{"compound": "Cs₄Na₄PoTe₃", "space_group": "I4mm, no. 107", "method": "r2SCAN meta-GGA", "unit-cell edge length a [Å]": 7.578, "lattice parameter c [Å]": 17.27, "crystal density [g/cm3]": 4.069, "average nearest-neighbor distance [Å]": 3.432}
{"compound": "NaIn₂GaI₄", "space_group": "P2/m, no. 10", "system": "-1.5% [001] uniaxial strain", "method": "GGA-PBEsol", "remark": "doubtful", "⟨ε∞⟩": 7.289, "directionally averaged long-wavelength refractive index": 2.700}
{"compound": "MoCo2", "space_group": "Cmcm", "method": "HSE06 hybrid DFT", "remark": "without LO-TO splitting", "highest-frequency Γ mode without LO–TO splitting [cm^-1]": 296}
{"compound": "SmYO₂Br₂", "space_group": "Imma, no. 74", "method": "HSE06 hybrid DFT", "remark": "doubtful: it relaxed to a cell whose proportions differ from the given one's by over 8%", "hole effective mass mh* harmonically averaged over directions [m0]": 0.958, "maximum spin magnetic moment on a single atom [μB]": 4.888, "energy relative to the composition-weighted average of SmOBr and YOBr in their P4/nmm forms [meV atom⁻¹]": 1.491}